DFT results

[DFT-r2SCAN] Cu2O5Sr2 (P4/mmm, No. 123): ρ = 5.71 g/cm³, ΔE vs. competing phases = 106 meV atom⁻¹, E_coh per atom = 4.56 eV atom⁻¹, DOS(EF) = 0.33 per eV per atom
[r²SCAN+rVV10] β-plumbous oxide, (100) slab: γ_surf = 0.19 J/m^2
[DFT-r2SCAN] Bi2ScReO8 (P-1): ρ = 7.12 g/cm³, ΔE vs. competing phases = 57 meV atom⁻¹, E_coh per atom = 5.22 eV atom⁻¹
[DFT-PBEsol] Si(110) substrate coated successively with 2-plane GaP, H and Al: log10 of the midgap density of states = 13.52 per eV and cm², W_sep = 0.282 J/m^2
[r²SCAN+rVV10] La2LiRu (Fm-3m, No. 225): magnetization M = 0.00 μB per atom
[DFT-r2SCAN] Ca2Li4MgN6Si2 (C2/m, No. 12): average volume per atom = 10.7 Å^3/atom
[DFT-r2SCAN] sodium orthophosphate (R3c, No. 161), metal: Na: reduction limit V_red (vs. Na) = 0.00 V, first-step Na uptake capacity = 0 mAh/g, oxidative decomposition voltage relative to sodium metal = 3.23 V, theoretical Na capacity of the first oxidation plateau = 163 mAh/g
[DFT-r2SCAN] johachidolite (AlB3CaO7): ρ = 3.45 g/cm³, ΔE vs. competing phases = -5 meV atom⁻¹, E_coh per atom = 6.63 eV atom⁻¹ [experiment: density 3.44 g/cm³ (johachidolite)]
[RPBE] AsGaTh2 (P4/mmm, No. 123), (001) slab: RPBE energy barrier for dissociative chemisorption of N2(g) = 0.28 eV, RPBE energy barrier for N2 dissociation from the molecularly adsorbed state = 0.48 eV, N2 dissociation TS energy (RPBE) = 0.19 eV, RPBE E_ads(N2, molecular) = -0.29 eV, RPBE dissociative adsorption energy of N2 (adjacent fragments) = -1.86 eV
[DFT-r2SCAN] Al19Cu11Mg3Te37 (P1, No. 1): average volume per atom = 29.3 Å^3/atom
[DFT-PBE] purple plague (gold dialuminide), (110) slab: work function Φ = 4.54 eV
[DFT-PBEsol] Er2NiBi2 (R3m): average volume per atom = 24.8 Å^3/atom
[our DFT code (LDA)] Pt on 3-plane ZnS on GaP(110): n-type Schottky barrier height = 1.71 eV, log10 of the midgap density of states = 12.86 per eV and cm², W_sep = 1.42 J/m^2, pinning factor S = 0.32
[DFT-HSE06] MgSb2Se4 (Fd-3m): calculated minimum direct band gap = 1.83 eV
[r²SCAN+rVV10] HSeY (P-6m2, No. 187): calculated minimum direct band gap = 2.32 eV
[r²SCAN+rVV10, against HSE06's band edges] Cl3TlZn (Pnma, No. 62), Li on the Zn site: height of the impurity acceptor level above the valence-band edge = 0.99 eV, ionisation energy of the defect's deepest level with respect to the closer band edge = 0.99 eV
[DFT-r2SCAN] AsAuGe3Rh6 (P-6m2, No. 187): ρ = 11.15 g/cm³, E_coh per atom = 5.02 eV atom⁻¹, DOS(EF) = 0.361 per eV per atom
[our DFT code (PBEsol)] Ru: the Ru(0001) surface with 2 O and 1 H added, structure 756e19: energy change from the start = -0.98 eV
[r²SCAN+rVV10] BiGeScTe4 (C2/m, No. 12): magnetization M = 0.00 μB per atom
[DFT-r2SCAN] InLaNi4 (F-43m, No. 216), (100) slab, spin polarization neglected: γ_surf = 1.30 J/m^2
[DFT-r2SCAN] Ge4ScTh (Amm2, No. 38), (013) slab: γ_surf = 1.04 J/m^2
[DFT-PBE] AgGd3Pd2Sc3 (P-62m, No. 189): formation energy = -0.45 eV atom⁻¹
[VASP (PBE)] 2:1 CN:Cl mixed monolayer on the silicon face of cubic (3C) SiC(111) strained by −3%: E_grafting = 0.246 eV per site, surface ionization potential = 9.33 eV, surface electron affinity = 8.21 eV
[VASP (PBEsol with hybrid band edges)] Ge:Ga ([Ga] = 10^19.95 cm⁻³) grown at 600 °C: log10 of the p-type carrier density in 1/cm³ = 19.95, acceptor energy level = 0.00817 eV, supersaturation in energy terms = -0.238 eV